r2SCAN+rVV10 gives the (100) surface of Ga2Te5 (I4/m, No. 87) a surface energy γ of 0.3 J m-2.

r2SCAN+DMFT at 600 K with a fixed double counting, paramagnetic predicts that SrCo2GeN (Cmcm, No. 63) has a computed paramagnetic-phase band gap from dynamical mean-field theory of 0.0 eV, an effective mass enhancement from dynamical mean-field theory of 1.40, a Sommerfeld coefficient γ per formula unit from DMFT of 7.6 mJ/(mol K²), a maximum DMFT instantaneous local moment √⟨m_z²⟩ of 1.48 μ_B and a largest screened local moment along one axis from paramagnetic DMFT of 0.19 μ_B.

DFT-r2SCAN predicts that PrMg2Ni (Cmcm) has a D_calc of 4.71 g/cm3, an energy relative to competing phases of -3 meV atom⁻¹ and a D(EF) of 0.60 per eV per atom.

PBEsol+DMFT at 600 K with a fixed double counting, paramagnetic predicts that Ru2TiGe (Fm-3m) (double counting: fixed, bands: pbesol, kelvin: 600) has a computed paramagnetic-phase band gap from dynamical mean-field theory of 0.0 eV, a largest screened local moment along one axis from paramagnetic DMFT of 0.04 μ_B and a maximum DMFT instantaneous local moment √⟨m_z²⟩ of 1.50 μ_B.

DFT-HSE06 gives YAg3P2S8 (C2/c, No. 15) a HSE06 Young's modulus of 31 GPa, a shear modulus of 11 GPa, an incompressibility of 35 GPa, a minimum shear modulus of 5.7 GPa and a ratio of minimum linear compressibility to volume compressibility of 21.3 %.

DFT-r2SCAN gives FeCo5Ga4 (P4/mmm, No. 123) an E_form of -0.2 eV atom⁻¹.

DFT-r2SCAN predicts that LiPtH3 (Pm-3m, No. 221) has a D_calc of 7.87 g/cm3, an energy relative to competing phases of 17 meV atom⁻¹, a crystal binding energy relative to isolated atoms of 3.22 eV atom⁻¹ and a D(EF) of 0.10 per eV per atom.

DFT-r2SCAN predicts that the (110) surface of ZnAlON (Pmn2_1, No. 31) has a surface energy γ of 1.7 J m-2.